Calculated properties

We ran PBE0-D3(BJ)/SMD//B3LYP-D4 on H3O⁺-promoted hydrolysis of the Si–F bond of Si(OH)3-F in aqueous acid (extra explicit waters: 2, etchant: 1 M, mechanism: associative) (remark: this method missed its lab check; probably too high, as the hydronium must stay beside the bond) and found that its Gibbs energy of the reactant complex relative to the separated reactants (25 °C) is 17.1 kJ/mol, its Gibbs energy of the first transition state relative to the separated reactants (Si-O forms, 25 °C) is 57.2 kJ/mol, its Gibbs energy of the intermediate relative to the separated reactants (adduct, 25 °C) is 56.1 kJ/mol, its Gibbs energy of the second transition state relative to the separated reactants (Si-F breaks and 2 H transfers, 25 °C) is 88.6 kJ/mol and its Gibbs energy of the product complex relative to the separated reactants (25 °C) is 54.5 kJ/mol.
We ran r²SCAN molecular dynamics on the recoil ejection of S from the surface of O-dosed single-layer MoS2, 5.7 O per nm² (kick along the outward normal to the S atom, which has 2 S-Mo and 1 S-S bonds to the surface and lies 4.55 Å below the highest atom, 1.40 nm² cell at 0 K, one trajectory after a recoil of 6.802 eV) and found that its magnetic moment within the S's atomic spheres (at 96.85 fs) is 1.18 μB, its magnetic moment within the S's atomic spheres (at 117.7 fs) is 1.18 μB and its magnetic moment within the S's atomic spheres (at 138.7 fs) is 1.16 μB.
We ran HSE06 on r²SCAN geometries on an O atom (bonded to 1 In and 3 Zn at 1.96 to 2.23 Å) in amorphous indium-zinc oxide (1:2 In:Zn) (quenched, defect-free, sample ID 5) (remark: such values missed their lab check; a learned potential made the glass) and found that its quadrupole coupling C_Q of ¹⁷O is 3.91 MHz.
We ran harmonic transition-state theory on optB88-vdW//rev-vdW-DF2 on the reaction Ni(CH2CHCH2)(Cp)* + O* → Ni(CH2CHCH2)* + cyclo[CH(O)CHCHCHCH]* on Ni(111) (remark: the same calculation in rev-vdW-DF2 missed its lab check on barriers; the path may rise further; only an estimate, as no saddle converged) and found that its log10 of the backward rate constant in s⁻¹ (300 °C, per site at unit coverages) is 5.9.
We ran r2SCAN meta-GGA on the 11 O atoms (those within 4 Å of the defect) at an O vacancy (charge 0; the missing O was bonded to 3 In; nearest metals In at 1.4 Å, In at 2.1 Å, In at 2.2 Å, Ga at 3.1 Å and Zn at 3.3 Å) in non-crystalline In–Ga–Zn oxide with [In]:[Ga]:[Zn] = 2:3:1 (remark: not checked against measurements; a learned potential made the glass) and found that its mean initial-state O 1s binding-energy shift (relative to the same atoms without the defect) is 0.07 eV.
We ran DFT-LDA on HfO2 (polar orthorhombic, No. 29) doped with Gd on 6.25% of cation sites and F on 3.12% of anion sites (zero stress, single Hf30Gd2O62F2 SQS, homogeneous polarization switching via Pbcm, O ions crossing the cation planes) (remark: not checked against measurements) and found that its switching barrier is 163.1 meV per formula unit, its energy of the reversed state relative to the start, with the dopants left in place is 6.7 meV per formula unit and its spontaneous polarization (half the charge switched along c) is 66.5 μC/cm².
We ran HSE06 hybrid DFT on a defect pair of a Ge-for-Zr substitution and a Ge-for-Zr substitution in monoclinic zirconium oxide (space group P2_1/c) (charge +1, spin 1/2, about Ci symmetry, nucleus: Zr with 7 O at 2.04 to 2.29 Å, 4.81 Å from the atom with the most spin, mean of 2 alike) (remark: the isotropic part is numerically unsure by about 3 MHz; the isotropic part lacks core polarization) and found that its principal ⁹¹Zr hyperfine value (smallest in size) is 0.60 MHz, its principal ⁹¹Zr hyperfine value (middle in size) is 0.64 MHz and its principal ⁹¹Zr hyperfine value (largest in size) is 0.67 MHz.
We ran rev-vdW-DF2 on SiH2Cl2 adsorbed on Si-terminated PtSi(011) (axes b < a < c) precovered with 3.8 CH2CHCH2 per nm² (slab cell with a surface area of 1.58 nm²) and found that its Cl-Si bond length within the adsorbate is 2.06 Å and its Si-H bond length within the adsorbate is 1.48 Å.
When interstitial O in hexagonal La2O3 (space group P-3m1) (net spin 0 μB at charge +2 and 1 μB at charge +1, in a metastable form at charge +1) is calculated with HSE06 hybrid DFT (remark: one charge is never the lowest (negative U); such values missed their lab check), the effective phonon energy (charge +2, along the +2/+1 configuration coordinate) is 63 meV and the effective phonon energy (charge +1, along the +2/+1 configuration coordinate) is 23 meV.
We ran harmonic transition-state theory on RPBE//rev-vdW-DF2 on the reaction Rh(acac)(CO)2* → Rh(acac)(CO)* + CO* on Rh(211) precovered with 7.3 CO per nm² (1.78 nm² cell, acac: acetylacetonate) (remark: may be too fast, as any rise to the separated fragments isn't counted) and found that its log10 of the reaction probability per collision from the gas (300 °C, if the layer doesn't block it) is -20.8.
When Ga on As's site near the interface of Al2O3 on As-terminated GaAs(001) (1.5 Å into the GaAs from interface 2, the lower As-terminated (001) face of GaAs against Al2O3, at a site bonded to 1 Al + 1 As + 2 Ga, Fermi level at the VBM of GaAs, against α-Ga and grey As) is calculated with HISS (remark: one site in one model; a hybrid's energy for a metal is a doubtful reference; not checked against measurements), the formation energy (charge -1) is 2.01 eV and the formation energy (charge -2) is 3.05 eV.
We ran RPBE on PBEsol geometries on substitutional Co on the Nb site at the 1/2⟨111⟩ edge dislocation in niobium metal (Nb) (space group Im-3m) (Burgers vector b = 1/2⟨111⟩, ξ = ⟨112⟩, glide on (110), linear defect density of 1 per 8.0 Å) (remark: the same calculation in r2SCAN missed its lab check in other metals) and found that its binding energy to the dislocation (positive if they attract) is 0.65 eV.
When the gas-phase ligand exchange CrO2Cl2 + AlH(CH3)2 → CrH(O)2Cl + Al(CH3)2Cl is calculated with ωB97X-D3(BJ) (remark: a species has a lower, rearranged form), the reaction entropy at 298 K and 1 bar is 11.4 J/(mol K) and the zero-point contribution to the reaction enthalpy is 2.4 kJ/mol.
We ran r²SCAN+rVV10 on an α-In2Se3-type Al2Se2Te monolayer ordered Se-Al-Te-Al-Se upward (in a form that is polar, but stacked as AbBaC, on its own relaxed lattice) (remark: not checked against measurements; the gap closes away from the polar form, so it's sensitive to the k-mesh) and found that its energy relative to the polar form is -14.95 meV per 5-atom cell.
When a defect pair of a B interstitial and a Ru vacancy defect in ruthenium monosilicide (RuSi) (space group Pm-3m) is calculated with r2SCAN meta-GGA (remark: not checked against measurements), the formation energy relative to that of B's most stable site (extreme Ru-rich limit, where a native defect costs no energy) is 1.63 eV, the formation energy relative to that of B's most stable site (extreme Si-rich limit, where a native defect costs no energy) is 0.17 eV and the formation energy relative to that of B's most stable site (chemical potentials midway between their two extremes) is 0.90 eV.
We ran r²SCAN+rVV10 on the etch step *GaCl2 + HCl(g) → *GaCl2-Cl + H (on 1 As), where Cl is shared with Ga (HCl splitting its H-Cl bond; once the site has reacted with 2 HCl) on clean GaAs(110) (A_cell = 1.35 nm²) and found that its length of the new Ga-Cl bond in the product is 2.31 Å.